r2SCAN run on YMnSi in #62 finished: field gradient Vzz (Y) = -2.16 ×10²¹ V/m², field gradient's asymmetry (Y) = 0.47, field gradient Vzz (Mn) = 1.88 ×10²¹ V/m², field gradient's asymmetry (Mn) = 0.73, quadrupole coupling size (Mn) = 15.0 MHz, highest NQR line (Mn) = 4.16 MHz
r²SCAN shifted to the HSE06 gap run on Tl2InPu3O12 in C2 finished: theoretical onset above band gap = 0.03 eV, onset of direct absorption at 10 per μm = 2.22 eV, direct absorption at 589 nm = 0.00 per μm, efficiency of an ideal solar cell 0.5 μm thick by direct absorption = 19.4 %
r2SCAN run on Y2NiPtSi4 in #38 finished: shear modulus = 61.6 GPa, Young's modulus = 160 GPa, Poisson ratio = 0.30, density = 6.61 g/cm³, hydrostatic bulk modulus = 131 GPa, universal anisotropy index = 0.38
r2SCAN run on HfZr2CoCu2Al3 in #38 finished: mean interband ε2 from 800 to 2500 nm = 34
r2SCAN run on GdRu3B2 in #191 finished: quadrupole coupling size (Ru) = 71.0 MHz, highest NQR line (Ru) = 18.9 MHz, field gradient Vzz (B) = -0.15 ×10²¹ V/m², field gradient's asymmetry (B) = 0.00, quadrupole coupling size (B) = 0.145 MHz, highest NQR line (B) = 0.073 MHz
r²SCAN shifted to the HSE06 gap run on Cs3Ca(AsO4)2 in #12 finished: refractive index at long wavelengths = 1.99, electronic permittivity = 3.96, birefringence at long wavelengths = 0.724, birefringence at 589 nm = 1.264, onset of direct absorption at 1 per μm = 1.51 eV, theoretical onset above band gap = 0.00 eV
r²SCAN+rVV10 run on C5H11KO8S in #4 finished: hole mass (at 18° from the normal to the ab plane) = 7.6 m_e, hole mass (along b) = 14 m_e, hole mass (at 18° from a) = 28 m_e
HSE06 run on LiNdBe2H8 in #147 (remark: 4f levels left out) finished: theoretical band gap = 3.95 eV